Calculated properties

With HSE06, we obtain for Au in an interstitial position in zinc-blende aluminum antimonide a closest gold–aluminum distance, charge state +1 of 2.60 Å and a closest gold–aluminum distance, charge state -1 of 2.59 Å.